According to PET-MAD-S 1.6+D3(BJ) (machine-learned potential), tetragonal AlF5Na2 (No. 123) (remark: doubtful: the cell is unstable against strain in DFT) has an elastic stiffness c11 of 70.02 GPa, an elastic stiffness c12 of 7.63 GPa, an elastic stiffness c13 of 11.01 GPa, an elastic stiffness c33 of 173.7 GPa and an elastic stiffness c44 of -10.59 GPa. At the r²SCAN level, orthorhombic Nb3Ru2Ta (No. 38) shows an atomic volume of 16.5 A^3/atom. At the r²SCAN level, rhombohedral Ag2CdCl6Ge (No. 146) shows a softest optical mode frequency at q = 0 (negative if unstable) of 34.77 cm-1, an average high-frequency dielectric constant of 4.260, an orientationally averaged refractive index in the long-wavelength limit of 2.064 and a linear birefringence (e-ray index minus o-ray index) of -0.026. At the LC-ωPBE level, trigonal F6GeLiTl (No. 149) shows a bulk modulus K of 27 GPa. At the r²SCAN level, HfTiMnRh (P4mm) shows a formation energy of -0.55 eV per atom. According to r²SCAN, monoclinic GeMgO8Sb2 (No. 12) (remark: doubtful: two programs disagree under PBEsol) has a calculated band gap of 1.41 eV. At the WC level, rhombohedral AuCa2Mg3 (No. 166) (remark: doubtful) shows a near-Fermi-level density of states (DOS, window half-width ≈ 0.2 eV) of 0.681 states/eV per atom. According to r²SCAN, Ga3VO7 (R3m) has an atomic volume of 11.9 A^3/atom. According to HSE, Li2SnGeSe2S2 (Fmm2) (remark: without LO-TO splitting) has a highest Γ-point phonon frequency of 385 cm-1. According to GGA-PBEsol, MgCdHgS3 (Imm2) has an atomic volume of 24.1 A^3/atom. According to MACE-MPA-0 (machine-learned potential), monoclinic AgLa2OP2 (No. 12) has a shear modulus (VRH average) of 31.26 GPa, a modulus of elasticity (Hill average) of 82.45 GPa, a Poisson's ratio (Voigt–Reuss–Hill average) of 0.319, a vL (polycrystal) of 4.403 km s⁻¹, a shear sound speed (polycrystalline) of 2.270 km s⁻¹ and a Debye characteristic temperature from elastic data of 273.6 K. At the r2SCAN+D3(BJ) level, trigonal Cs6OS2 (No. 164) shows a formation energy of -1.24 eV per atom.